First-principles data

| compound | case | method | remark | result |
|---|---|---|---|---|
| OH-terminated α-Al2O3(0001) with 15.3 bridging OH nm⁻² | band of the bend of OH bonded to two Al (mixed with the bend of OH bonded to two Al and Mo; the 2nd highest in wavenumber of 4 such; 2 modes per cell) at the reacting site after the step O-H* + MoOCl4 → O-MoOCl3* + HCl, lateral cell size 1.4 nm² | rev-vdW-DF2 | not checked against measurements; the product may have lower forms | out-of-plane IR intensity per cell 25 km/mol |
| otherwise H-terminated Si(110) | band of the antisymmetric stretch of H bonded to Ge and Si (one mode per cell) at the reacting site after the step GeH3* → GeH* + H2(g) (at two bonded surface atoms (Si-GeH3 and Si-H)), lateral cell size 1.3 nm² | PBEsol | not checked against measurements; the product may have lower forms; rough, from few k-points | IR band intensity per simulation cell (sum over both field directions parallel to the surface) 860 km/mol |
| a-SiO2 with 4.1 surface OH sites per nm² | band of the C-H stretch of CH3 bonded to N (the lower in wavenumber of 2 such; 2 modes per cell) at the reacting site after the step O-H* + SiMe2(NMe2)2 → O-SiMe(NMe2)2* + CH4, lateral cell size 1.5 nm² | r2SCAN+rVV10 | not checked against measurements; one small patch, and a learned potential made the glass; the product may have lower forms | out-of-plane IR intensity per cell 8.8 km/mol |
| (0001) face of beta-Si3N4 carrying 6.0 NH2 sites and 6.0 NH sites per nm² | band of the symmetric N-H stretch of weakly hydrogen-bonded NH2 bonded to Si (one mode per cell) at the reacting site after the step N-H* + SiMe2(NMe2)2 → N-SiMe2(NMe2)* + HNMe2, lateral cell size 1.5 nm² | r2SCAN+rVV10 | not checked against measurements; the product may have lower forms | out-of-plane IR intensity per cell 31 km/mol |
| AlN(10-10) slab with a single H adsorbed on every top-layer N and a single NH2 on every top-layer Al | band of the wag of NH2 bonded to Al (3 modes per cell) at the reacting site after the step N-H* + MoO2Cl2 → N-MoO2Cl* + HCl, lateral cell size 0.9 nm² | rev-vdW-DF2 | not checked against measurements; the product may have lower forms; less sure, as it couples to atoms that were held | out-of-plane IR intensity per cell 11 km/mol |
| bare Ru(0001) | band of the rock of CH3 bonded to N (the highest in wavenumber of 3 such; one mode per cell) at the reacting site before the step NMe2* + H* → HNMe2 (earlier: HNMe2 dissociates at a bond to H), 1.0 nm² cell | PBEsol | not checked against measurements | out-of-plane IR intensity per cell 3.2 km/mol |
| hydroxylated monoclinic HfO2(-111), with 2.3 terminal OH and 2.3 bridging OH per nm² | band of the bend of OH bonded to Hf (3 modes per cell), 1.3 nm² cell | PBEsol | not checked against measurements | out-of-plane IR intensity per cell 60 km/mol |
| otherwise H-terminated Ge(110) | band of the Ge-H stretch of GeH bonded to three Ge (2 modes per cell) at the reacting site before the step H2S(g) → SH* + H* (at two bonded surface atoms (bare Ge and bare Ge)), lateral cell size 1.4 nm² | r2SCAN+rVV10 | not checked against measurements; this method's intensities are noisy on Si and Ge, and weak ones by twofold or more | out-of-plane IR intensity per cell 36 km/mol |
| dimerized 2×1 (100) surface of Si0.5Ge0.5 with one hydrogen atom chemisorbed on each dimer atom | band of the rock of CH3 bonded to N (the 3rd highest in wavenumber of 3 such; 6 modes per cell) at the reacting site after the step Si-H* + Hf(NMe2)4 → Si-Hf(NMe2)3* + HNMe2, lateral cell size 1.2 nm² | PBEsol | not checked against measurements; one random arrangement of the alloy; the product may have lower forms | out-of-plane IR intensity per cell 0.7 km/mol |
| hydroxylated bixbyite In2O3(111) surface with 3.4 bridging OH/nm² | band of the antisymmetric Hf-Cl stretch of Cl bonded to Hf (mixed with the skeletal bend at In bonded to six O; the higher in wavenumber of 2 such; one mode per cell) at the reacting site after the step O-H* + HfCl4 → O-HfCl3* + HCl, lateral cell size 1.8 nm² | rev-vdW-DF2 | not checked against measurements; noisy force constants; the product may have lower forms; less sure, as it couples to atoms that were held | out-of-plane IR intensity per cell 0.0 km/mol |
| clean Si0.75Ge0.25(001)-2×1 | band of the antisymmetric deformation of GeH3 bonded to Si (2 modes per cell) at the reacting site after the step GeH4(g) → GeH3* + H* (at the two atoms of one dimer (bare Si and bare Si)), lateral cell size 2.4 nm² | r2SCAN+rVV10 | not checked against measurements; this method's intensities are noisy on Si and Ge, and weak ones by twofold or more; the product may have lower forms | out-of-plane IR intensity per cell 1.7 km/mol |